DFT results

Al8Fe4La in I4/mmm, #139 by r²SCAN → max. atomic-sphere spin moment ms 2.22 μ_B, energy difference E_non-AM − EAM between the most stable non-altermagnetic and altermagnetic orders -16 meV per magnetic atom